Relaxed structures from a DFT study of a free-standing (001) film of 6 cation layers cut from polar orthorhombic (Pca21) ZrO2; polar axis c, 1×2 cell, with 3 × (OH⁻ added on the positive face and H⁺ added on the negative face) per 53 Å² cell

They can include metastable forms, forms that only their symmetry keeps from distorting, and reference structures, such as a clean host or a free molecule. Many lattices were held, and may come from another functional. Learned potentials proposed many of the starting structures, and made any amorphous part.

A film (6 H, 51 O and 24 Zr atoms), relaxed in r2SCAN+rVV10:
81
Lattice="5.0622 0 0 0 10.5463 0 0 0 30.6" pbc="T T F"
H 1.325 6.882 6.995
H 2.926 9.964 7.244
O 2.278 9.301 7.528
H 1.134 2.219 7.684
O 1.824 6.388 7.656
O 1.881 1.591 7.758
O 4.948 3.519 8.328
O 4.299 0.64 8.617
O 4.984 8.531 8.703
Zr 3.15 7.822 8.848
Zr 3.446 2.362 9.008
Zr 0.972 10.325 8.977
Zr 0.742 5.173 9.105
O 4.032 6.008 9.263
O 2.29 3.92 9.986
O 2.464 9.199 10.193
O 1.974 1.241 10.289
O 1.816 6.694 10.262
O 4.341 2.058 10.984
O 0.132 9.895 11.017
O 0.112 4.647 11.109
Zr 3.303 5.49 11.306
Zr 3.421 0.189 11.481
Zr 1.12 2.814 11.534
Zr 1.022 8.125 11.614
O 4.24 7.267 11.764
O 2.62 4.005 12.647
O 2.48 9.313 12.731
O 2.13 1.398 12.81
O 2.013 6.548 12.799
O 4.515 0.653 13.455
O 0.276 3.342 13.48
O 0.289 8.573 13.67
Zr 3.508 7.735 13.88
Zr 3.587 2.462 13.982
Zr 1.225 5.093 14.132
Zr 1.233 10.402 14.118
O 4.439 5.931 14.28
O 2.659 3.889 15.243
O 2.31 1.272 15.345
O 2.205 6.645 15.343
O 2.798 9.193 15.261
O 4.715 1.999 15.957
O 0.436 9.864 16.042
O 0.474 4.617 16.186
Zr 3.7 5.456 16.406
Zr 3.739 0.205 16.54
Zr 1.419 2.802 16.655
Zr 1.421 8.12 16.677
O 4.624 7.257 16.817
O 3.006 4.014 17.802
O 2.825 9.326 17.806
O 2.488 1.402 17.896
O 2.394 6.556 17.899
O 4.886 0.686 18.472
O 0.649 3.352 18.607
O 0.638 8.605 18.7
Zr 3.894 7.732 18.927
Zr 3.955 2.467 19.089
Zr 1.535 10.405 19.213
Zr 1.639 5.099 19.263
O 4.874 5.982 19.386
O 3.141 9.202 20.303
O 2.665 1.26 20.423
O 3.07 3.884 20.356
O 2.656 6.65 20.472
O 0.053 1.92 21.123
O 0.729 9.847 21.153
O 0.806 4.537 21.284
Zr 1.814 2.791 21.631
Zr 4.158 5.6 21.573
Zr 3.972 0.088 21.651
Zr 1.928 8.157 21.797
O 0.182 7.194 21.993
O 3.154 4.172 22.916
O 3.09 9.402 22.892
O 2.847 1.563 23.001
O 2.888 6.721 23.109
H 2.738 4.824 23.5
H 3.323 2.17 23.581
H 3.482 7.298 23.605

A film (6 H, 51 O and 24 Zr atoms), relaxed in r2SCAN+rVV10:
81
Lattice="5.0622 0 0 0 10.5463 0 0 0 30.8" pbc="T T F"
H 2.028 5.944 6.979
H 1.463 8.653 7.252
O 2.143 9.155 7.721
O 1.828 6.26 7.864
O 1.848 1.6 8.006
H 1.102 2.237 7.969
O 4.927 3.5 8.535
O 4.951 8.542 8.943
O 4.276 0.618 9.016
Zr 3.158 7.812 9.056
Zr 3.421 2.353 9.249
Zr 0.991 10.332 9.219
Zr 0.725 5.138 9.35
O 4.036 6.004 9.506
O 2.285 3.905 10.227
O 2.475 9.208 10.383
O 1.958 1.244 10.529
O 1.803 6.695 10.452
O 4.324 2.086 11.262
O 0.111 4.643 11.348
O 0.163 9.892 11.264
Zr 3.3 5.493 11.53
Zr 3.446 0.194 11.688
Zr 1.119 2.806 11.789
Zr 1.03 8.118 11.832
O 4.246 7.267 11.983
O 2.623 4.01 12.879
O 2.501 9.31 12.935
O 2.144 1.389 13.036
O 2.021 6.549 13.01
O 4.531 0.65 13.686
O 0.293 3.338 13.728
O 0.308 8.566 13.891
Zr 3.523 7.738 14.097
Zr 3.596 2.458 14.205
Zr 1.251 10.396 14.334
Zr 1.237 5.097 14.362
O 4.45 5.933 14.499
O 2.676 3.89 15.468
O 2.814 9.193 15.478
O 2.323 1.271 15.564
O 2.219 6.647 15.561
O 4.724 2 16.195
O 0.453 9.864 16.265
O 0.488 4.621 16.409
Zr 3.713 5.458 16.629
Zr 3.754 0.203 16.761
Zr 1.432 2.803 16.876
Zr 1.437 8.12 16.902
O 4.64 7.258 17.037
O 3.021 4.013 18.025
O 2.846 9.325 18.028
O 2.502 1.399 18.11
O 2.412 6.554 18.122
O 4.899 0.685 18.721
O 0.664 3.347 18.826
O 0.657 8.605 18.918
Zr 3.913 7.727 19.149
Zr 3.959 2.479 19.299
Zr 1.555 10.403 19.435
Zr 1.655 5.089 19.497
O 4.894 5.982 19.608
O 3.172 9.199 20.53
O 2.69 1.277 20.633
O 3.091 3.88 20.582
O 2.678 6.65 20.698
O 0.067 1.918 21.41
O 0.76 9.844 21.372
O 0.821 4.519 21.495
Zr 4.001 0.107 21.844
Zr 4.179 5.596 21.798
Zr 1.849 2.786 21.899
Zr 1.957 8.152 22.027
O 0.221 7.194 22.218
O 3.192 4.166 23.084
O 3.092 9.446 23.132
O 2.735 1.465 23.265
O 2.944 6.742 23.335
H 2.387 0.702 23.747
H 2.843 4.682 23.821
H 3.552 7.325 23.807
